{"compound": "Co3IrNb2", "space_group": "P6_3/mmc", "system": "(10-10) face, film thickness 12.3 Å", "method": "HSE12s", "remark": "doubtful: the cells may be in different spin or electronic states, so their differences needn't come from the stated change", "average DOS within approximately ±0.2 eV of the Fermi level [states/eV per atom]": 0.647}
{"compound": "AlRh3", "space_group": "I4/mmm", "system": "(100) face, film thickness 3.8 Å", "method": "PBEsol", "average DOS within approximately ±0.2 eV of the Fermi level [states/eV per atom]": 1.519}